Formula  Symmetry  Case  Method  Result  measured
Zr2TaMn3  P4/mmm  +1.6% uniaxial strain along [001]  SevenNet-l3i5 (machine-learned potential)  atomic volume 16.2 Å3/atom  -
fcc elemental iron  Fm-3m  -1% uniaxial strain along [110]  DFT-PBEsol  net magnetization 0.37 Bohr magnetons per atom  Fe (fcc, Fm-3m): saturation moment per atom 2.5 μB (film, metastable fcc, epitaxial, high-spin, lattice constant 3.65 A)
AgCaTe₂  P4/mmm  on the lattice of CaAgSe2  DFT (r2SCAN)  electronic density of states near the Fermi level (within about 0.2 eV) 0.385 states/eV per atom; mean magnitude of the group velocity on the Fermi surface 6.225 10⁵ m/s  -
cooperite (platinous sulfide)  -  -0.75% biaxial strain in the (001) plane  GW (G0W0 from PBE)  calculated energy band gap 1.04 eV  unstrained PtS (P42/mmc): band gap 0.64 eV (thermal gap)